Calculated properties

ZrWMo2S8 in P3m1, neutral sulfur-site vacancy (site 4 of 8), 36-atom cell
functional: GFN1-xTB (tight binding)
remark: doubtful: it relaxed to a cell whose proportions differ from the given one's by over 8%
density of states N(E) averaged over approximately E_F ± 0.4 eV: 0.277 states/eV per atom

NpSbSe in P4/nmm
functional: r²SCAN
density of states N(E) averaged over approximately E_F ± 0.4 eV: 0.458 states/eV per atom
degree of spin polarisation around E_F: 68.22 %
highest spin moment of any atom: 3.849 μB

La2Rh4AlGe3 in P-4m2, neutral rhodium-site vacancy (site 1 of 3), 30-atom cell
functional: r2SCAN+D3(BJ)-ATM+SOC
density of states N(E) averaged over approximately E_F ± 0.4 eV: 0.592 states/eV per atom

ordered HfTa0.5Nb0.5C2 in R-3m
functional: optB88-vdW
remark: doubtful: the average over energy may be far from the value at the Fermi level itself, and can even change the other way
density of states N(E) averaged over approximately E_F ± 0.4 eV: 0.288 states/eV per atom

TaRh2Zn in I4/mmm, Cu substituting for Rh, 1 in 16
functional: r2SCAN+SOC
density of states N(E) averaged over approximately E_F ± 0.4 eV: 0.367 states/eV per atom

Ag7Cu in P4/mmm
functional: r2SCAN+SOC
density of states N(E) averaged over approximately E_F ± 0.4 eV: 0.265 states/eV per atom

Ba2Au5Ag5 in Pmmm
functional: optB86b-vdW
density of states N(E) averaged over approximately E_F ± 0.4 eV: 0.399 states/eV per atom

Mn5Si3-type Y5Si3, calcium-for-yttrium substitution (15-fold site), 10% Ca
functional: HSE06
density of states N(E) averaged over approximately E_F ± 0.4 eV: 0.407 states/eV per atom

Mn5Si3 in P63/mcm, antimony-for-silicon substitution, 8.33% Sb
functional: PBEsol
remark: doubtful
density of states N(E) averaged over approximately E_F ± 0.4 eV: 1.114 states/eV per atom
degree of spin polarisation around E_F: 2.75 %
cell spin magnetic moment: 1.977 μB
highest spin moment of any atom: 2.412 μB

In3Al2N4As in Cm
functional: BLYP
density of states N(E) averaged over approximately E_F ± 0.4 eV: 0.065 states/eV per atom

La4PoTe3 in Pm-3m
functional: PBEsol
density of states N(E) averaged over approximately E_F ± 0.4 eV: 0.684 states/eV per atom

ScFe4P2 in P42/mnm, Pt substituting for Fe, 1 in 16
functional: HSEsol
density of states N(E) averaged over approximately E_F ± 0.4 eV: 0.280 states/eV per atom
degree of spin polarisation around E_F: -43.72 %
cell spin magnetic moment: 40.92 μB
highest spin moment of any atom: 3.034 μB

BaAu3Ga2 in P6/mmm, neutral gold-site vacancy, 36-atom cell
functional: PBEsol
density of states N(E) averaged over approximately E_F ± 0.4 eV: 0.448 states/eV per atom

Hf6CN in P-31c, chlorine-for-carbon substitution, 16.7% Cl
functional: PBEsol
density of states N(E) averaged over approximately E_F ± 0.4 eV: 0.667 states/eV per atom

ZrTaIr2Si2 in P21/m, niobium-for-tantalum substitution, 1 in 4
functional: HISS
density of states N(E) averaged over approximately E_F ± 0.4 eV: 0.350 states/eV per atom

Sr2Cu3ZnSn4 in C222, indium-for-tin substitution (site 1 of 3), 1 in 12
functional: r²SCAN
density of states N(E) averaged over approximately E_F ± 0.4 eV: 0.341 states/eV per atom

Mg5GaSn in P4/mmm, zinc-for-gallium substitution, 1 in 8
functional: PBEsol
remark: doubtful
density of states N(E) averaged over approximately E_F ± 0.4 eV: 0.289 states/eV per atom

Hf2GaAs3 in P-4m2, mercury-for-gallium substitution, 1 in 8
functional: HLE17
density of states N(E) averaged over approximately E_F ± 0.4 eV: 0.385 states/eV per atom

Ni3Au2CuSn6 in P-3m1, neutral gold-site vacancy, 36-atom cell
functional: PBEsol
density of states N(E) averaged over approximately E_F ± 0.4 eV: 0.453 states/eV per atom

Y3Ru3Ga8 in C2/m, neutral interstitial gallium, 28-atom cell
functional: mTASK
density of states N(E) averaged over approximately E_F ± 0.4 eV: 0.413 states/eV per atom

CaRhCu4 in F-43m, nickel-for-copper substitution, 1 in 16
functional: optPBE-vdW
density of states N(E) averaged over approximately E_F ± 0.4 eV: 0.502 states/eV per atom

Ir2BiO6 in P-31m, neutral bismuth on the iridium site, 27-atom cell
functional: PBEsol
remark: not the ground state
density of states N(E) averaged over approximately E_F ± 0.4 eV: 0.577 states/eV per atom
cell spin magnetic moment: 0.000 μB
highest spin moment of any atom: 0.000 μB

ScHf5N6 in C2/m, neutral Hf vacancy (site 3 of 3), 36-atom cell
functional: SCAN+rVV10
density of states N(E) averaged over approximately E_F ± 0.4 eV: 0.209 states/eV per atom

MgY2Ni in P4/mmm
functional: r²SCAN
density of states N(E) averaged over approximately E_F ± 0.4 eV: 0.701 states/eV per atom

Mo2Se3Te in Pm, In substituting for Mo (next to 2 Mo, 5 Se and 1 Te), 1 in 8
functional: LDA
density of states N(E) averaged over approximately E_F ± 0.4 eV: 0.361 states/eV per atom

RuIn2BiO8 in Cmmm, neutral oxygen-site vacancy (next to 1 Bi, 1 In and 1 Ru), 24-atom cell
functional: r2SCAN+D3(BJ)
density of states N(E) averaged over approximately E_F ± 0.4 eV: 0.180 states/eV per atom
degree of spin polarisation around E_F: 37.48 %

Si7C in Pm, magnesium-for-silicon substitution (site 2 of 7), 1 in 28
functional: OFR2
density of states N(E) averaged over approximately E_F ± 0.4 eV: 0.130 states/eV per atom

Ba2ZrTaO6 in Fm-3m
functional: PBEsol
density of states N(E) averaged over approximately E_F ± 0.4 eV: 0.187 states/eV per atom
isotropic shear modulus μ (Hill approximation): 92.75 GPa
Young's modulus (Voigt–Reuss–Hill average): 236.9 GPa
elastic stiffness coefficient c11: 350.9 GPa
elastic stiffness coefficient c12: 90.71 GPa
elastic stiffness coefficient c44: 73.76 GPa

LaY2Fe9 in R-3m
functional: PBEsol
density of states N(E) averaged over approximately E_F ± 0.4 eV: 1.079 states/eV per atom
degree of spin polarisation around E_F: -19.84 %
highest spin moment of any atom: 2.225 μB

ordered LaAl0.5In0.5O in P4mm
functional: r²SCAN
density of states N(E) averaged over approximately E_F ± 0.4 eV: 0.422 states/eV per atom
ΔE_mix vs. P4/nmm LaInO and P4/nmm LaAlO: 4.451 meV atom⁻¹

Ca2MgTl4Al2 in C2/m
functional: BEEF-vdW
density of states N(E) averaged over approximately E_F ± 0.4 eV: 0.431 states/eV per atom

CoCu5Al4 in C2/m, neutral Cu vacancy (next to 6 Al and 4 Cu), 30-atom cell
functional: r²SCAN
density of states N(E) averaged over approximately E_F ± 0.4 eV: 0.372 states/eV per atom
degree of spin polarisation around E_F: -24.28 %
cell spin magnetic moment: 4.888 μB
highest spin moment of any atom: 1.694 μB